First-principles data

compound  symmetry  system  functional  remark  surface energy [J/m²]
HfPt3Pd4 (100)  Immm, #71  9.8 Å thin film  DFT-PBEsol  -  2.18
Pb2SnS3 (100)  Imm2, #44  8.3 Å thin film  PET-OMat-S (machine-learned potential)  -  0.21
cotunnite HfO2 (010)  Pnma, #62  4.9 Å thin film  DFT (r2SCAN)  -  1.08
Hf3Zr2CN4  I4/mmm  (110) surface, 9.1 Å film  HSE12s  doubtful: it includes the strain energy of another functional's geometry  1.64
Cd5ZnSe6  P31m  (10-10) surface, 19.1 Å film  DFT-PBEsol  -  0.31
Ti5NbCo6  Immm  (001) surface, 11.7 Å film  DFT-PBEsol  -  2.42
MnCoGe  P63/mmc  (11-20) surface, 4.0 Å film  DFT-PBEsol  -  1.89
Cr4N  Fdd2  (110) surface, 9.4 Å film  GAM  doubtful: it includes the strain energy of another functional's geometry  3.07
CaV2O6 (110)  C2/c, #15  14.0 Å thin film  DFT-PBEsol  -  0.39
BaIrNiAs2 (100)  I-4m2, #119  10.0 Å thin film  MACE-MPA-0 (machine-learned potential)  -  0.69
Ti4Fe2As3 (010)  Amm2, #38  11.1 Å thin film  DFT-PBEsol  -  2.28
MgPb3S3Se  Cm  (010) surface, 6.1 Å film  DFT-PBEsol  -  0.60
RuPtZnAl (110)  F-43m, #216  17.0 Å thin film  DFT (LDA)  doubtful: it includes the strain energy of another functional's geometry  2.31
Zr2Ru3PdSi3 (110)  Amm2, #38  3.5 Å thin film  r²SCAN+SOC  doubtful: it includes the strain energy of another functional's geometry  2.27
Mn2Rh3Si (010)  Cmmm, #65  12.6 Å thin film  DFT (r2SCAN)  doubtful: it includes the strain energy of another functional's geometry  1.90
Ag3CuAl2  P4mm  (110) surface, 4.3 Å film  PET-OMAD-S (machine-learned potential)  -  1.14